We ran harmonic transition-state theory on rev-vdW-DF2 on the reaction (CH3)3CNH2* → CH3C(CH2)(CH3)NH2* + H* on Mo(110) precovered with 1.7 C6H6 per nm² (1.75 nm² cell) (remark: this method missed its lab check on clean surfaces' barriers; any barrier to entering the layer is left out; may be too fast, as any rise to the separated fragments isn't counted) and found that its log10 of the reaction probability per collision from the gas (300 °C, if the layer doesn't block it) is 0.0.
When the elementary step Ru(acac)2(CO)<sub>2</sub>(ads) → Ru(CH<sub>3</sub>C(O)CHC(CH<sub>2</sub>)O)(acac)(CO)<sub>2</sub>(ads) + H(ads) on NH-precovered Ru(0001) (5.7 NH/nm²) (1.59 nm² cell, acac: acetylacetonate) is calculated with harmonic transition-state theory on rev-vdW-DF2 (remark: this method missed its lab check on clean surfaces' barriers; any barrier to entering the layer is left out; may be too fast, as any rise to the separated fragments isn't counted), the log10 of the reaction probability per collision from the gas (300 °C, if the layer doesn't block it) is 0.0.
We ran harmonic transition-state theory on RPBE//rev-vdW-DF2 on the reaction Ti(N(CH3)2)4* → Ti(CH3NCH2)(N(CH3)2)3* + H* on Si-terminated C54-TiSi2(111) precovered with 5.5 I per nm² (1.82 nm² cell) (remark: the barrier may be too high, as the path starts above the reactants' lowest state; any barrier to entering the layer is left out; may be too fast, as any rise to the separated fragments isn't counted) and found that its log10 of the reaction probability per collision from the gas (300 °C, if the layer doesn't block it) is -22.7.
When the decomposition of surface-bound AlCl₃ to surface-bound AlCl₂ and Cl on Al-terminated Al₃Ta(110) bearing an Cl precoverage of 8.6 per nm² (1.4 nm² cell) is calculated with harmonic transition-state theory on optB88-vdW//rev-vdW-DF2 (remark: the same calculation in rev-vdW-DF2 missed its lab check on clean surfaces' barriers; the layer has a lower arrangement that the search missed; the barrier may be far too high, as the path may not begin at the reactant's lowest pose; the surface itself rearranges; may include a further rebuilding of the surface; no saddle, and the path may rise further; may be too fast, as any rise to the separated fragments isn't counted), the log10 of the reaction probability per collision from the gas (300 °C, if the layer doesn't block it) is -16.7.
We ran harmonic transition-state theory on r²SCAN+rVV10//rev-vdW-DF2 on the reaction Ru(acac)2(CO)2* → Ru(acac)(CO)2* + acac* on Al-terminated RuAl(100) precovered with 11.2 H per nm² (1.61 nm² cell, acac: acetylacetonate) (remark: the same calculation in rev-vdW-DF2 missed its lab check on clean surfaces' barriers; any barrier to entering the layer is left out; the saddle is mainly another motion than the bond's breaking; may be too fast, as any rise to the separated fragments isn't counted) and found that its log10 of the reaction probability per collision from the gas (300 °C, if the layer doesn't block it) is 0.0.
We ran harmonic transition-state theory on optB88-vdW//rev-vdW-DF2 on the reaction Pt(CH3)2(CO)2* → Pt(CH3)2(CO)* + CO* on Si-terminated PtSi(011) (axes b < a < c) precovered with 5.7 I per nm² (slab area 1.58 × 10⁻¹⁴ cm² per cell) (remark: the same calculation in rev-vdW-DF2 missed its lab check on clean surfaces' barriers; the barrier may be too high, as the path starts above the reactants' lowest state; no saddle was found on the path; may be too fast, as any rise to the separated fragments isn't counted) and found that its log10 of the reaction probability per collision from the gas (300 °C, if the layer doesn't block it) is -5.8.
When MoO<sub>2</sub>Br<sub>2</sub>(ads) → MoOBr<sub>2</sub>(ads) + O(ads) on MoSi<sub>2</sub>(112) (tetragonal, Si termination, Mo precoverage 19.4 nm⁻²) (slab area 1.24 × 10⁻¹⁴ cm² per cell) is calculated with harmonic transition-state theory on r²SCAN+rVV10//rev-vdW-DF2 (remark: the same calculation in rev-vdW-DF2 missed its lab check on clean surfaces' barriers; the barrier may be far too high, as the path may not begin at the reactant's lowest pose; may be too fast, as any rise to the separated fragments isn't counted), the log10 of the reaction probability per collision from the gas (300 °C) is 0.0.
When the reaction RhCp(CO)2* → Rh(CO)2* + (Cp)* on Rh(211) precovered with 1.7 (Cp) per nm² (slab area 1.78 × 10⁻¹⁴ cm² per cell) is calculated with harmonic transition-state theory on optB88-vdW//rev-vdW-DF2 (remark: the same calculation in rev-vdW-DF2 missed its lab check on clean surfaces' barriers; the layer rearranges into a higher form than its reference, and a lower one may exist; the search may have missed a lower arrangement of the layer; may be too fast, as any rise to the separated fragments isn't counted), the log10 of the reaction probability per collision from the gas (300 °C, if the layer doesn't block it) is 0.0.
We ran harmonic transition-state theory on RPBE//rev-vdW-DF2 on the decomposition of Co(CH<sub>2</sub>CHCH<sub>2</sub>)(CO)<sub>3</sub>* to Co(CH<sub>2</sub>CHCH<sub>2</sub>)(CO)<sub>2</sub>* + CO* on the (100) face of CoSi terminated by both cobalt and silicon and carrying 20.5 Co adatoms per square nanometer (slab area 1.56 × 10⁻¹⁴ cm² per cell) (remark: may include the slab's own magnetism; the barrier may be far too high, as the top wasn't joined to the reactant; no saddle, as the path falls straight to the products; may be too fast, as any rise to the separated fragments isn't counted) and found that its log10 of the reaction probability per collision from the gas (300 °C) is 0.0.
When the elementary step SiHCl<sub>3</sub>* → SiHCl<sub>2</sub>* + Cl* on the Si termination of NbSi<sub>2</sub>(10-12) at 11.7 nm⁻² F precoverage (slab area 1.53 × 10⁻¹⁴ cm² per cell) is calculated with harmonic transition-state theory on rev-vdW-DF2 (remark: this method missed its lab check on clean surfaces' barriers; the layer has a lower arrangement that the search missed; the barrier may be too high, as the path starts above the reactants' lowest state; the surface itself rearranges; counts from the reactant's rearranged layer; the top may be too high, as its layer is in a higher form than the reactant's; may include a further rebuilding of the surface), the log10 of the reaction probability per collision from the gas (300 °C, if the layer doesn't block it) is -14.9.
When SiH<sub>2</sub>I<sub>2</sub>* → SiH<sub>2</sub>I* + I* on a RuSi(110) slab (CsCl type, Ru/Si-terminated) with a preadsorbed F coverage of 12.3 nm⁻² (slab area 0.97 × 10⁻¹⁴ cm² per cell) is calculated with harmonic transition-state theory on rev-vdW-DF2 (remark: this method missed its lab check on clean surfaces' barriers; the layer has a lower arrangement that the search missed; the surface itself rearranges; counts from the reactant's rearranged layer; the top may be too high, as its layer is in a higher form than the reactant's; may include a further rebuilding of the surface; only an estimate, as no saddle converged; further bonds break past the saddle), the log10 of the reaction probability per collision from the gas (300 °C, if the layer doesn't block it) is -13.5.
We ran harmonic transition-state theory on optB88-vdW//rev-vdW-DF2 on the reaction Co(CO)3(NO)* → Co(CO)3* + NO* on Al/Co-terminated CoAl(110) precovered with 17.6 Co per nm² (0.91 nm² cell) (remark: the same calculation in rev-vdW-DF2 missed its lab check on clean surfaces' barriers; no saddle was found on the path; may be too fast, as any rise to the separated fragments isn't counted) and found that its log10 of the reaction probability per collision from the gas (300 °C) is 0.0.
We ran harmonic transition-state theory on r²SCAN+rVV10//rev-vdW-DF2 on dissociation of adsorbed MoO<sub>2</sub>Cl<sub>2</sub> into MoOCl<sub>2</sub>* and O* on Si-terminated Mo<sub>3</sub>Si(110) bearing 7.4 CH<sub>3</sub> per nm² (slab area 1.35 × 10⁻¹⁴ cm² per cell) (remark: the same calculation in rev-vdW-DF2 missed its lab check on clean surfaces' barriers; the layer has a lower arrangement that the search missed; the barrier may be far too high, as the path may not begin at the reactant's lowest pose; the layer rearranges into a higher form than its reference, and a lower one may exist; the barrier may be far too high, as the top wasn't joined to the reactant; no saddle, as the path falls straight to the products; may be too fast, as any rise to the separated fragments isn't counted) and found that its log10 of the reaction probability per collision from the gas (300 °C, if the layer doesn't block it) is 0.0.
We ran harmonic transition-state theory on RPBE//rev-vdW-DF2 on decomposition of Al(CH<sub>3</sub>)<sub>2</sub>Cl* to Al(CH<sub>3</sub>)<sub>2</sub>* + Cl* on Al/Rh-terminated RhAl(110) preloaded with 5.9 Cl/nm² (slab area 1.01 × 10⁻¹⁴ cm² per cell) (remark: only an estimate, as no saddle converged; may be too fast, as any rise to the separated fragments isn't counted) and found that its log10 of the reaction probability per collision from the gas (300 °C, if the layer doesn't block it) is -18.4.
When the elementary step SiH<sub>3</sub>N(CH<sub>3</sub>)<sub>2</sub>* → SiH<sub>2</sub>N(CH<sub>3</sub>)<sub>2</sub>* + H* on the Si termination of TaSi<sub>2</sub>(10-12) at 6.5 nm⁻² I precoverage (slab area 1.53 × 10⁻¹⁴ cm² per cell) is calculated with harmonic transition-state theory on r²SCAN+rVV10//rev-vdW-DF2 (remark: the same calculation in rev-vdW-DF2 missed its lab check on clean surfaces' barriers; the surface itself rearranges; the search may have missed a lower arrangement of the layer; may be too fast, as any rise to the separated fragments isn't counted), the log10 of the reaction probability per collision from the gas (300 °C, if the layer doesn't block it) is -20.0.
We ran harmonic transition-state theory on r²SCAN+rVV10//rev-vdW-DF2 on the reaction Cu(hfac)(cod)* → Cu(hfac)* + cod* on Al-terminated θ-CuAl2(001) precovered with 15.9 Al per nm² (1.83 nm² cell, cod: 1,5-cyclooctadiene, hfac: hexafluoroacetylacetonate) (remark: the same calculation in rev-vdW-DF2 missed its lab check on clean surfaces' barriers; the saddle has no imaginary mode on a rigid slab; the surface itself rearranges; may be too fast, as any rise to the separated fragments isn't counted) and found that its log10 of the reaction probability per collision from the gas (300 °C) is 0.0.
We ran harmonic transition-state theory on RPBE//rev-vdW-DF2 on the dissociation of adsorbed CH<sub>3</sub>CHCH<sub>2</sub> into adsorbed CH<sub>2</sub>CHCH<sub>2</sub> and H on CO-precovered Ir(211) (7.3 CO per nm²) (slab area 1.09 × 10⁻¹⁴ cm² per cell) (remark: the layer has a lower arrangement that the search missed; the barrier may be too high, as the path starts above the reactants' lowest state; the layer rearranges into a higher form than its reference, and a lower one may exist; any barrier to entering the layer is left out) and found that its log10 of the reaction probability per collision from the gas (300 °C, if the layer doesn't block it) is -9.7.
When the reaction NiCp(NO)* → Ni(NO)* + (Cp)* on Ni-terminated δ-Ni2Si(100) (axes b < a < c) precovered with 13.4 Si per nm² (slab area 1.05 × 10⁻¹⁴ cm² per cell) is calculated with harmonic transition-state theory on r²SCAN+rVV10//rev-vdW-DF2 (remark: the same calculation in rev-vdW-DF2 missed its lab check on clean surfaces' barriers; the barrier may be too high, as the path starts above the reactants' lowest state; the surface itself rearranges; DFT didn't follow the whole path; may be too fast, as any rise to the separated fragments isn't counted), the log10 of the reaction probability per collision from the gas (300 °C) is 0.0.
We ran harmonic transition-state theory on optB88-vdW//rev-vdW-DF2 on the transfer of one iodine atom from AlI<sub>3</sub>* to the surface, leaving AlI<sub>2</sub>*, on F-modified IrAl(110) (Al/Ir-terminated, 9.8 preadsorbed F/nm²) (slab area 1.02 × 10⁻¹⁴ cm² per cell) (remark: the same calculation in rev-vdW-DF2 missed its lab check on clean surfaces' barriers; the layer has a lower arrangement that the search missed; the barrier may be too high, as the path starts above the reactants' lowest state; the saddle has no imaginary mode on a rigid slab; the surface itself rearranges; the layer rearranges into a higher form than its reference, and a lower one may exist; the search may have missed a lower arrangement of the layer; may include a further rebuilding of the surface; may be too fast, as any rise to the separated fragments isn't counted) and found that its log10 of the reaction probability per collision from the gas (300 °C, if the layer doesn't block it) is 0.0.
When the reaction Co(Me-amd)2* → Co(CH3NC(CH2)NCH3)(Me-amd)* + H* on Si-terminated CoSi2(111) precovered with 8.1 H per nm² (1.49 nm² cell, Me-amd: N,N'-dimethylacetamidinate) is calculated with harmonic transition-state theory on rev-vdW-DF2 (remark: this method missed its lab check on clean surfaces' barriers; the layer has a lower arrangement that the search missed; may be too fast, as any rise to the separated fragments isn't counted), the log10 of the reaction probability per collision from the gas (300 °C, if the layer doesn't block it) is 0.0.
When dissociation of adsorbed SiH<sub>3</sub>Cl into SiH<sub>3</sub>* and Cl* on Si-terminated WSi<sub>2</sub>(112) (tetragonal phase) bearing 9.6 CO per nm² (slab area 1.24 × 10⁻¹⁴ cm² per cell) is calculated with harmonic transition-state theory on r²SCAN+rVV10//rev-vdW-DF2 (remark: the same calculation in rev-vdW-DF2 missed its lab check on clean surfaces' barriers; the layer has a lower arrangement that the search missed; the surface itself rearranges; counts from the reactant's rearranged layer; the top may be too high, as its layer is in a higher form than the reactant's; the search may have missed a lower arrangement of the layer; may include a further rebuilding of the surface; the layer is metastable), the log10 of the reaction probability per collision from the gas (300 °C, if the layer doesn't block it) is -12.2.
We ran harmonic transition-state theory on RPBE//rev-vdW-DF2 on the reaction Ni(CH2CHCH2)(Cp)* → Ni(Cp)* + CH2CHCH2* on Si-terminated NiSi2(111) precovered with 5.2 CH3 per nm² (slab area 1.15 × 10⁻¹⁴ cm² per cell) (remark: DFT didn't follow the whole path; may be too fast, as any rise to the separated fragments isn't counted) and found that its log10 of the reaction probability per collision from the gas (300 °C, if the layer doesn't block it) is -20.3.
When the reaction Rh(CH2CHCH2)(CO)2* → Rh(CH2CHCH2)(CO)* + CO* on Si-terminated MnP-type RhSi(011) (axes b < a < c) precovered with 12.6 H per nm² (slab area 1.58 × 10⁻¹⁴ cm² per cell) is calculated with harmonic transition-state theory on r²SCAN+rVV10//rev-vdW-DF2 (remark: the same calculation in rev-vdW-DF2 missed its lab check on clean surfaces' barriers; the surface itself rearranges; the layer rearranges into a higher form than its reference, and a lower one may exist; no saddle was found on the path; may be too fast, as any rise to the separated fragments isn't counted), the log10 of the reaction probability per collision from the gas (300 °C, if the layer doesn't block it) is -2.9.